Computed values

Task: estimate the scalar-relativistic r2SCAN result for an isolated Sn⁰–Cs⁰ atom pair (lowest electronic state found, head-on collision, by centre-of-mass energy) (remark: not checked against measurements).
Answer: r_min at 1 eV 2.472 angstrom, r_min at 3 eV 2.259 angstrom, r_min at 10 eV 1.950 angstrom, r_min at 30 eV 1.640 angstrom, r_min at 100 eV 1.294 angstrom and r_min at 300 eV 1.014 angstrom

Q: What does ωB97X-D3(BJ) give for gas-phase ligand exchange between HfCl₄ and Al(C₂H₅)₃ to form Hf(C₂H₅)Cl₃ and Al(C₂H₅)₂Cl?
A: The internuclear separation of the reacting Hf–Cl bond in the first reactant is 2.31 angstrom, the Hf–Cl Mayer bond order in the first reactant (reacting bond) is 1.17, the net charge on the Hf atom in reactant 1 by Hirshfeld partitioning is 0.66 e, the Al–C bond length (reacting bond, second reactant) is 1.96 angstrom, the Mayer bond order of the reacting Al-C bond in the second reactant is 1.03 and the Hirshfeld charge on Al in the second reactant is 0.57 e.